Simulation summary

gaseous RuMeF3⁺, doublet, rearranged, cation of: trifluoro(methyl)ruthenium
functional: B2GP-PLYP-D3(BJ)//ωB97X-D3(BJ)
remark: a ground state's spin is unsure; lacks the spin-orbit correction
relative electronic energy of the quartet state (doublet = 0): 0.00 eV

unsupported 8-cation-layer (110) slab cleaved from ferroelectric o-HfO2 (Pca21), polar axis along c, 3 H2O adsorbed on each surface per 36 Å² cell
functional: PBEsol on r²SCAN+rVV10 geometries
remark: not checked against measurements; sensitive to the arrangement of H
magnitude of the vacuum-level offset between the two faces: 0.01 eV

gas-phase ion-pair formation e⁻ + BCl2(NEt2) → BCl2⁻ + NEt2⁺ (rearranged) + e⁻
functional: ωB97M-V//ωB97X-D3(BJ)
remark: not checked against measurements
minimum energy thermochemically required for the reaction at 0 K: 9.09 eV

Aurivillius-phase SrBi2Ta2O9 (Cmc21), Ca on Sr's site
functional: r²SCAN with HSE06 band edges
remark: a further charge may be stable
single stable charge state of the dopant: 0.00 e

Mn at the Σ5 (210)[001] symmetric tilt grain boundary in fcc Rh, substituting for Rh, 1.24 solute atoms per nm²
functional: LDA
local magnetic moment on the Mn solute: 3.49 μB

rutile-phase TiO2 containing 2 La in place of Ti and 2 Cl in place of O per 8 formula units, energetically most favorable arrangement found, stress-free (P1), referred to the ideal rutile cell with a ≤ b
functional: LDA
remark: the same calculation in r2SCAN+rVV10 missed its lab check; the rutile cell is probably only metastable; the rutile cell is partly reconstructed; undoped rutile TiO2 comes out much too soft
soft-mode frequency along the a axis: 161 cm⁻¹
frequency of the b-polarised soft phonon: 161 cm⁻¹
soft phonon frequency for polarization along c: 209 cm⁻¹
fraction of the a-axis ionic permittivity due to the soft mode: 0.12
proportion of the ionic dielectric response along b arising from the soft phonon: 0.14
fractional soft-mode contribution to ε_ion along c: 0.20

the aqueous half-reaction [MoO2F2(H2O)2] + e⁻ ⇌ [MoOF2(OH)2]⁻ + H2O
functional: PBE0-D3(BJ)/SMD//B3LYP-D4 with 12 explicit outer waters
remark: the method's mean absolute error on like measurements is 0.19 V
standard reduction potential vs. SHE: 0.18 V

cubic BAs, substitutional Sn impurity at the As site (SnAs), charge state -1, free-carrier scattering neglected, defect concentration 1 × 10²⁰ cm⁻³
functional: HSE06 (partly with r²SCAN force constants) + T-matrix and Boltzmann transport
remark: the same calculation in r2SCAN missed its lab check on dopants that give free carriers
lattice thermal conductivity κ_L at 200 K: 275 W/(m K)
lattice thermal conductivity κ_L at 400 K: 170 W/(m K)
lattice thermal conductivity κ_L at 600 K: 133 W/(m K)

clean (0001) surface of cobalt, surface Co atom (bonded to 9 Co, and to C and Pt of the adsorbate; 0.2 Å above the adsorbate-free surface's top heavy atom; one of 2 alike) beside reacted Pt(MeCp)Me3 (split into C7H10Pt (on Co) and 2 × CH3 (on Co)), adsorbate coverage of 1.19 per nm²
functional: r²SCAN ΔSCF on r²SCAN+rVV10 geometries
remark: its lab check passed, but had no case like this; other products may be lower; about the mean of a spin-split line
XPS chemical shift of Co 2p3/2 from the substrate component: -0.14 eV
Co 2p3/2 core-level shift excluding final-state screening, relative to the same line of the substrate: -0.11 eV
final-state contribution to the Co 2p3/2 core-level shift relative to the substrate peak: -0.03 eV

amorphous MoO3 with 4.1 × 10¹⁴ OH/cm² (model of Mo native oxide), reaction Ru(EtCp)2 → C14H17Ru* + H* (by C-H scission; Ru(EtCp)2 = bis(ethylcyclopentadienyl)ruthenium), 10 Pa gas pressure, 1.46 nm² cell
functional: transition-state theory on HSE06-D3(BJ)//r²SCAN+rVV10
remark: r2SCAN+rVV10 missed its lab check on sticking probabilities; a by-product's leaving isn't counted; a lower path may exist; an electron probably moves on adsorption; its electronic state is in doubt; one patch of a glass that a learned potential made; the adsorbed molecule is an ion; the product can fall back, so it assumes a further step that takes 1 s; with estimated vibrations
log10(r_net / s⁻¹) per site at 150 °C, competing reactions neglected: -6.8
log10(r_net / s⁻¹) per site at 250 °C, competing reactions neglected: -3.2
log10(r_net / s⁻¹) per site at 350 °C, competing reactions neglected: -1.4
log10(r_net / s⁻¹) per site at 450 °C, competing reactions neglected: -1.7

glassy InGaZnO4, O atom (bonded to 1 Ga and 3 Zn; 2.66 Å from the defect) at an O vacancy (charge 0; the missing O was bonded to 2 In and 2 Zn; nearest metals In at 1.4 Å, Zn at 1.8 Å, In at 2.4 Å, Zn at 2.8 Å and In at 3.8 Å)
functional: r²SCAN
remark: such values missed their lab check; a learned potential made the glass
¹⁷O NMR quadrupolar coupling parameter C_Q: -2.73 MHz
electric field gradient asymmetry parameter: 0.68

beta-Si3N4 (P63/m), B on Si's site next to P on Si's site, charge 0, C1 symmetry, local vibrational mode: the 6th highest of 6, in a phonon gap
functional: r²SCAN
remark: its lab check passed, but had no case like this; may lie within the host's longitudinal optical band
harmonic vibrational frequency: 755 cm⁻¹
harmonic local-mode frequency with boron-10 substituted for the defect's boron-11 atom: 764 cm⁻¹

O-enriched Mo(110)/a-SiO2/Mo(110) stack (+1.8 O/nm²), at interface 2
functional: HSE
remark: one small model of the interface; this method failed its lab check on electron barriers
hole injection barrier from the electrode Fermi level into the oxide valence band: 4.58 eV

reaction Si2Cl6* → 2 SiCl3* on Ni/Si-terminated NiSi(111) precovered with 2.6 Si per nm², 1.16 nm² of surface per periodic cell
functional: r²SCAN+rVV10//rev-vdW-DF2
remark: the same calculation in rev-vdW-DF2 missed its lab check on clean surfaces' barriers; only an estimate, as no saddle converged; the clean surface's value is doubtful; it binds differently on the clean surface
change in apparent activation energy relative to the clean surface, both measured from the gas phase: 0.65 eV

*SiBr2Cl2 → *SiBr2Cl + *Cl on t-WSi2(112) (tetragonal phase, Si-terminated)
functional: harmonic transition-state theory on RPBE//rev-vdW-DF2
remark: a lower path, on which other bonds change too, may exist; the reactant is unbound in this method, so this means little
log10 k_fwd (s⁻¹) at 200 °C: 5.1
log10 k_fwd (s⁻¹) at 300 °C: 6.6
log10 k_fwd (s⁻¹) at 400 °C: 7.6

the gas-phase ion-pair formation e⁻ + NbFCl2 → NbFCl⁺ + Cl⁻ + e⁻
functional: ωB97M-V//ωB97X-D3(BJ)
remark: not checked against measurements
minimum energy thermochemically required for the reaction at 0 K: 8.83 eV

t-phase HfO2 (P42/nmc) with 6.25% Sc (cation-site basis) and 1.56% compensating O vacancies (O-site basis), polar-phase (111) in-plane lattice, ε_∥ = -3%, this phase in its lowest-energy epitaxial orientation, single quasirandom Hf30Sc2O63 supercell
functional: LDA
remark: not checked against measurements; the tetragonal cell is distorted, and is tetragonal only on average
min(a_pc, b_pc, c_pc): 5.060 Å
second-longest pseudocubic lattice parameter: 5.061 Å
pseudocubic long-axis length: 5.177 Å

single Cu adatom on the W_0.75Au_0.25 top layer of W(110)
functional: GGA-PBEsol
remark: not checked against measurements; the added element's arrangement is assumed
E_a for hopping along the fast-diffusion direction: 0.654 eV
exchange-mechanism migration barrier of the adatom at the surface: 0.531 eV

gas-phase dissociative electron attachment e⁻ + OSiMe3 → Si(O)Me2⁻ + CH3, parent molecule: trimethylsiloxyl radical
functional: B2GP-PLYP-D3(BJ)//ωB97X-D3(BJ)
remark: not checked against measurements
minimum energy thermochemically required for the reaction at 0 K: 0.63 eV

Sc-substituted wurtzite GaN (41.7% cation-site substitution), (0001) film, in-plane biaxial strain -2%, a single quasi-random Ga28Sc20N48 configuration
functional: LDA
remark: not checked against measurements
cell parameter a: 3.237 Å
unit-cell parameter c: 5.253 Å

CH2Br⁻ + Br dissociation channel of electron attachment to an isolated CH2Br2 molecule
functional: PBE0-D3(BJ)//ωB97X-D3(BJ)
remark: not checked against measurements
minimum energy thermochemically required for the reaction at 0 K: 1.99 eV

reactant complex of the gas-phase reaction SiCl(CH3)3 + Si(O)(OSiH3)2 → Si(CH3)3(OSiCl(OSiH3)2), singlet; second reactant: a molecular model of a silanone, which is an Si=O; surface modeled: silica
functional: ωB97X-D3(BJ)
distance between the Si and Cl atoms whose bond is broken in the reaction: 2.18 Å
Mayer bond order of the Si–Cl bond broken in the reaction: 0.79
d(Si–O) for the bond formed by the reaction: 3.18 Å
Si-O Mayer bond order (bond formed by the reaction): 0.03
d(Si–Cl) for the bond formed by the reaction: 2.38 Å
Si-Cl Mayer bond order (bond formed by the reaction): 0.47

AlN (wurtzite), Sr content 4.17% and Ti content 4.17% of cation sites, zero stress, one Al44Sr2Ti2N48 special quasirandom structure (SQS)
functional: GGA-PBEsol
remark: not checked against measurements
cell parameter a: 3.157 Å
unit-cell parameter c: 5.021 Å

amorphous phase of In-Ga-Zn-O with 1:2:1 cation stoichiometry, O atom (bonded to 1 In, 1 Ga and 2 Zn; 3.93 Å from the defect) at interstitial H (charge -1; as H on metal; nearest metals Ga at 1.7 Å, Zn at 1.7 Å, Ga at 2.5 Å, Zn at 2.7 Å and Ga at 3.0 Å)
functional: r²SCAN
remark: not checked against measurements; a learned potential made the glass; usually not the lowest form at this charge; includes a lasting rearrangement of the glass; without the cell's charged background, about 0.2 eV higher per unit of positive charge; with the core hole its sign may differ
initial-state ΔBE(O 1s) vs. the O mean in the defect-free film: 0.69 eV
initial-state chemical shift of the O 1s XPS binding energy from the same atom's defect-free value: 0.01 eV

α-quartz SiO2 (P3_221, no. 154), vacancy–H complex (V_Si–H_i), charge 0, spin 1/2, about C1 symmetry, nucleus: O with 1 O at 1.33 Å, part of the defect and with the most spin
functional: HSE
isotropic hyperfine interaction with the oxygen-17 nucleus: -44.6 MHz
A_dip(¹⁷O) (A∥ = A_iso + 2A_dip): -122 MHz
nuclear quadrupole coupling constant of ¹⁷O: 20.3 MHz
asymmetry parameter η: 0.52
Voronoi spin population of the atom: 0.727 electrons
s-projected spin magnetization within the atom's PAW sphere: 0.010 electrons

Al-doped antipolar orthorhombic Pbca HfO2 with 6.25% Al on the cation sites and 1.56% charge-compensating O vacancies on the O sites, polar-phase (111) in-plane lattice, ε_∥ = -2%, this phase in its lowest-energy epitaxial orientation, single quasirandom Hf30Al2O63 supercell
functional: r²SCAN
remark: not checked against measurements
min(a_pc, b_pc, c_pc): 4.964 Å
second-longest pseudocubic lattice parameter: 4.995 Å
pseudocubic long-axis length: 5.171 Å

oxygen interstitial (O_i) in a-In-Ga-Zn-O with In:Ga:Zn = 4:1:1, site hosting a peroxo group at defect charge 0, one O having In neighbors at 2.12 and 2.29 Å, its partner Ga at 2.07 Å and In at 2.17 and 2.49 Å
functional: HISS
remark: a learned potential made the glass; not checked against measurements, and a related check on crystals missed; a single hole may be bound too weakly; one site in one model; includes a lasting rearrangement of the glass
correlation energy U: -0.64 eV

c-In2O3, In-vacancy-assisted migration of In-site Sn, path: the lowest for long-range travel, charge -2
functional: GGA-PBEsol
remark: not checked against measurements
activation barrier for hopping: 2.61 eV

gaseous MoSF4, name: tetrafluorosulfidomolybdenum
functional: PBE0-D3(BJ)//ωB97X-D3(BJ)
remark: not checked against measurements
ionization energy without geometry relaxation: 11.87 eV
adiabatic ionization potential with rearrangement of the cation: 10.82 eV
E(neutral) − E(anion) with both at the neutral equilibrium geometry: 2.71 eV
EA (adiabatic): 3.18 eV
anion vertical electron detachment energy (VEDE): 3.58 eV

gas-phase reaction BHI2 → BI2 + H
functional: a collision-limit estimate on PBE0-D3(BJ) with Lindemann falloff
remark: not checked against measurements
log10 of the upper-bound rate coefficient in s⁻¹ (300 °C, 100 Pa N2 buffer gas): -24.1

MgO (Fm-3m), B on Mg's site next to a vacancy of O, in its lowest form at each charge
functional: HSE
remark: an unsure charge correction; not checked against measurements
Ω_rel for q = +3 with E_F at the valence-band maximum: 10.3 Å³
relaxation volume at charge +3, Fermi level at the bottom of the conduction band: 41.3 Å³

gas-phase reaction [Bi(OtBu)3]2 → 2 Bi(OtBu)3
functional: PBE0-D3(BJ)
remark: not checked against measurements
ΔH_298K of dissociation: 67.3 kJ mol⁻¹
ΔS(298 K, 1 bar) for the reaction: 231 J/(mol K)